DFT results

| Compound | Case | Method | Remark | Result |
|---|---|---|---|---|
| InGaZnO4 (amorphous, low density, 5.24 g/cm³) | Ga atom (bonded to 4 O; 3.03 Å from the defect) at an O vacancy (charge 0; the missing O was bonded to 1 Ga and 2 Zn; nearest metals Ga at 1.6 Å, Zn at 1.7 Å, Zn at 2.1 Å, Zn at 2.9 Å and Ga at 3.0 Å) | HSE06 on r2SCAN geometries | such values missed their lab check; a learned potential made the glass; includes a lasting rearrangement of the glass; the sign means little, as η is near 1 | C_Q (e²qQ/h) of ⁷¹Ga 15.3 MHz |
| amorphous oxide with a metal composition of In:Ga:Zn = 1:3:6 | Ga atom (bonded to 4 O; 3.76 Å from the defect) at an O vacancy holding one H (charge +1; as H on metal; the missing O was bonded to 2 In, 1 Ga and 1 Zn; nearest metals In at 1.8 Å, Zn at 2.2 Å, Ga at 2.2 Å, In at 2.5 Å and Zn at 3.4 Å) | r2SCAN meta-GGA | such values missed their lab check; a learned potential made the glass; includes a lasting rearrangement of the glass | C_Q (e²qQ/h) of ⁷¹Ga 18.7 MHz; electric field gradient asymmetry parameter 0.50 |
| a-Ga-Zn-O (cation ratio Ga:Zn = 2:1) | Ga atom (bonded to 4 O at 1.83 to 1.91 Å) (the higher in coupling of 2 such), undefected host, quenched structure no. 2 | HSE06 on r2SCAN geometries | such values missed their lab check; a learned potential made the glass | C_Q (e²qQ/h) of ⁷¹Ga -15.0 MHz |
| amorphous In-Ga-Zn oxide (In:Ga:Zn = 1:3:2) | Ga atom (neighbours O at 1.80, 1.82, 1.86 and 2.00 Å; nearest metal Ga at 3.02 Å; 2.46 Å from the defect) at interstitial H (charge +1; as a hydroxyl; nearest metals Ga at 2.5 Å, Ga at 2.6 Å, In at 2.9 Å, In at 3.3 Å and Zn at 3.5 Å) | HSE06 on r2SCAN geometries | such values missed their lab check; a learned potential made the glass | C_Q (e²qQ/h) of ⁷¹Ga 36.7 MHz; electric field gradient asymmetry parameter 0.69 |
| a-Ga-Zn-O (cation ratio Ga:Zn = 1:5) | Ga atom (bonded to 4 O at 1.83 to 1.90 Å) (the higher in coupling of 2 such), undefected host, quenched structure no. 2 | HSE06 on r2SCAN geometries | such values missed their lab check; a learned potential made the glass | C_Q (e²qQ/h) of ⁷¹Ga 11.0 MHz |
| amorphous Ga2O3 | Ga atom (bonded to 5 O at 1.87 to 2.06 Å), defect-free, quenched sample 3 | r2SCAN with semicore states | such values missed their lab check; a learned potential made the glass | C_Q (e²qQ/h) of ⁷¹Ga 12.1 MHz |
| a-In-Ga-O (cation ratio In:Ga = 1:5) | Ga atom (bonded to 5 O; 3.88 Å from the defect) at interstitial H (charge -1; as H on metal; nearest metals Ga at 1.7 Å, In at 2.0 Å, Ga at 3.1 Å, Ga at 3.2 Å and Ga at 3.2 Å) | HSE06 on r2SCAN geometries | such values missed their lab check; a learned potential made the glass; usually not the lowest form at this charge; includes a lasting rearrangement of the glass | C_Q (e²qQ/h) of ⁷¹Ga 21.3 MHz |
| amorphous Ga-Zn oxide (Ga:Zn = 1:2) | Ga atom (bonded to 4 O; 3.88 Å from the defect) at an O vacancy (charge 0; the missing O was bonded to 1 Ga and 3 Zn; nearest metals Zn at 1.5 Å, Ga at 1.7 Å, Zn at 2.0 Å, Zn at 3.1 Å and Zn at 3.2 Å) | r2SCAN meta-GGA | such values missed their lab check; a learned potential made the glass | C_Q (e²qQ/h) of ⁷¹Ga 17.3 MHz; electric field gradient asymmetry parameter 0.58 |
| amorphous oxide with a metal composition of In:Ga:Zn = 3:2:1 | Ga atom (bonded to 4 O; 3.83 Å from the defect) at an O vacancy holding two H (charge 0; as two H on metals; the missing O was bonded to 2 In and 1 Zn; nearest metals In at 2.0 Å, Zn at 2.3 Å, In at 2.4 Å, Ga at 2.8 Å and Ga at 3.4 Å) | HSE06 on r2SCAN geometries | such values missed their lab check; a learned potential made the glass | C_Q (e²qQ/h) of ⁷¹Ga 29.5 MHz |